Cu2ZnSiTe3S [P1], window: 150 450 by HSE06 => strongest Raman line between 150 and 450 cm⁻¹ in HSE06 221 cm⁻¹, scattering efficiency of the strongest Raman line between 150 and 450 cm⁻¹ in HSE06 3349.1 10⁻⁹ per cm and steradian, scattering efficiency of all the Raman lines between 150 and 450 cm⁻¹, longitudinal ones aside, in HSE06 6817.7 10⁻⁹ per cm and steradian, share of the strongest Raman line between 150 and 450 cm⁻¹ in the spectrum's area, in HSE06 36 %, highest vibration at Γ, without the longitudinal shift, in HSE06 441 cm⁻¹
AsGaSZn [R3m, No. 160] by HSE06 (remark: with a line 94% as strong at 282 cm⁻¹) => strongest Raman line between 150 and 450 cm⁻¹ in HSE06 202 cm⁻¹